Formula  Space group  Case  Theory  Remark  Result  experiment
RhIrMoTa  Pmmm, No. 47  on the lattice of WMoIrRh  DFT-PBEsol  -  bulk modulus 340 GPa  -
graphite (C)  P63/mmc  +3% shear strain between [11-20] and [0001]  DFT (LDA)  -  energy relative to the unstrained cell 0.132 meV/atom; shear stress 0.166 GPa  -
CdAsI  P21/m, No. 11  -  rVV10  -  shortest distance from Cd to its first shell of neighbours 2.693 Å; longest distance from Cd to its first shell of neighbours 2.847 Å  -
Al23Cr4  P63/mmc, No. 194  -  DFT-PBEsol  -  volume 15.2 Å³ per atom  -
CClSb  I4mm, No. 107  -  MACE-MPA-0+D3(BJ) (machine-learned potential)  -  lowest optical phonon at the zone centre (negative if imaginary) 30.80 cm⁻¹  -
Ni6TiAs  P4/mmm, No. 123  -  DFT-r2SCAN  -  lattice constant a 3.560 Å; lattice constant c 7.133 Å; density 8.724 g/cm³; mean distance to the nearest neighbour 2.515 Å  -
Os2Sb2TeS  P-1, No. 2  -1.2% uniaxial strain along [010]  DFT-r2SCAN  -  theoretical smallest direct gap 1.054 eV  -
Zr6TiSc  P-6m2, No. 187  -  DFT-PBEsol  -  density of states within about 0.2 eV of the Fermi level 0.812 states/eV per atom  -
Ga6Cd4O12S  I-43m, No. 217  -  SevenNet-l3i5+D3(BJ) (machine-learned potential)  -  bulk modulus 93 GPa  -
Re3S4Se2  P3m1, No. 156  -  r2SCAN+D3(BJ)  -  density of states within about 0.2 eV of the Fermi level 0.905 states/eV per atom  -
Al4Cu4Se7S  Imm2, No. 44  -  AK13  -  hole mass (harmonic mean over directions) 0.727 m_e  -
GaFeMn2N  P4/mmm, No. 123  -  DFT-PBEsol  doubtful: it relaxed to a cell whose proportions differ from the given one's by over 8%  density of states within about 0.2 eV of the Fermi level 0.811 states/eV per atom; spin polarisation near the Fermi level -19.35 %; largest spin moment on one atom 1.157 μB  -
RbTe  Pbam, No. 55  +2.4% uniaxial strain along [100]  DFT-PBEsol  -  theoretical band gap 0.81 eV  -
Zn2Be2MgS5  R3m, No. 160  R3m order with 40% unlike pairs  DFT-HSE06  -  theoretical band gap 4.04 eV  -
In2Ga2STe5  Cm  +1.5% biaxial strain in the (100) plane  PET-OMAD-S (machine-learned potential)  -  energy relative to the unstrained cell 2.568 meV/atom; mean in-plane stress, positive in tension 0.852 GPa  -
polar orthorhombic HfO2  Pca21, No. 29  -2.25% uniaxial strain along [001], other dimensions held  optB88-vdW  -  theoretical band gap 4.47 eV  unstrained HfO2 (monoclinic, P21/c): band gap = 5.7 eV
Y2O2Te  I4/mmm, No. 139  -1% biaxial strain in the (110) plane  DFT-r2SCAN  -  lattice constant a 3.915 Å; lattice constant c 12.34 Å; density 5.926 g/cm³; mean distance to the nearest neighbour 2.468 Å; shortest distance from Y to its first shell of neighbours 2.234 Å; longest distance from Y to its first shell of neighbours 2.234 Å  -
Sn2TiLiO6  I4/m, No. 87  -  DFT-HSE06  doubtful: it includes the strain energy of another functional's geometry  formation energy -1.69 eV per atom  -
SnCo2Pt5  I4/mmm, No. 139  on the lattice of Ni5Co2Sn  DFT-r2SCAN  -  mean distance to the nearest neighbour 2.454 Å; mean distance from the Pt site to its 12 nearest neighbours 2.561 Å  -
Ni3IrNb3Si5  R3m, No. 160  -  MACE-MPA-0 (machine-learned potential)  -  shear modulus (Hill average) 29.56 GPa; Young's modulus (Hill average) 83.47 GPa; elastic constant C11 194.2 GPa; elastic constant C12 110.2 GPa; elastic constant C13 149.9 GPa; elastic constant C33 259.4 GPa  -
AgNi4Ir  P3m1, No. 156  -  HISS  -  volume 13.2 Å³ per atom  -
Sn3S  Pmm2  +2% biaxial strain in the (001) plane  DFT-r2SCAN  -  energy relative to the unstrained cell 7.223 meV/atom; mean in-plane stress, positive in tension 2.088 GPa  -
Ni4PdPtFe2  Pmm2, No. 25  -  MACE-MPA-0 (machine-learned potential)  -  volume 12.5 Å³ per atom  -
C50H60N4S2  P-1, No. 2  -  r2SCAN+D3(BJ)  -  theoretical band gap 0.65 eV  -
Cu12In3Sn  P4/mmm  -  DFT-HSE06  -  theoretical band gap 0.00 eV  -
Zr2B3  Cmcm, No. 63  -  DFT-PBEsol  -  density of states within about 0.2 eV of the Fermi level 0.389 states/eV per atom; shear modulus (Hill average) 190.8 GPa; Young's modulus (Hill average) 441.7 GPa; Poisson's ratio (Hill average) 0.158; longitudinal speed of sound in a polycrystal 8.620 km/s; transverse speed of sound in a polycrystal 5.495 km/s  -
NbTl2CsSe4  I-42m, No. 121  -  DFT-r2SCAN  -  volume 34.7 Å³ per atom  -
CdBa4O5  I4/m, No. 87  -  B3LYP+SOC  -  theoretical smallest direct gap 3.828 eV  -
Al2Cu3FeHf2  P3m1, No. 156  -  DFT-PBEsol  -  formation energy -0.31 eV per atom  -
Co5Cr2Ta  Cmmm, No. 65  -  DFT-PBEsol  -  volume 11.2 Å³ per atom  -
Ni8B3C  P422, No. 89  +2.4% biaxial strain in the (110) plane  DFT-HSE06  -  density of states within about 0.4 eV of the Fermi level 0.356 states/eV per atom; energy relative to the unstrained cell 11.86 meV/atom; mean in-plane stress, positive in tension 9.069 GPa  -
Sc4CaBaO8  F-43m, No. 216  -  evGW0@r2SCAN  -  theoretical band gap 5.86 eV  -